Calculated properties

Formula  System  Functional  Remark  Result
gaseous ZrCpMe2  name: (cyclopentadienyl)dimethylzirconium  ωB97M-V//ωB97X-D3(BJ)  not checked against measurements; a ground state's spin is unsure  adiabatic electron affinity 0.30 eV; anion vertical detachment energy 0.37 eV
gaseous AlMe2Cl  name: chlorodimethylaluminium (DMAC)  ωB97M-V//ωB97X-D3(BJ)  not checked against measurements  adiabatic electron affinity 0.21 eV; anion vertical detachment energy 1.12 eV
gaseous GaH2(NEt2)  name: (diethylamido)dihydridogallium  CCSD(T)//ωB97X-D3(BJ)  not checked against measurements; the ion is at best metastable  adiabatic electron affinity -0.04 eV; anion vertical detachment energy 0.75 eV
gaseous Cu(acac)(NH3)  name: (acetylacetonato)(ammine)copper  B2GP-PLYP-D3(BJ)//ωB97X-D3(BJ)  not checked against measurements; the ion is at best metastable; a dipole-bound anion wouldn't show in this basis  adiabatic electron affinity (the anion is in loosely held pieces) -0.71 eV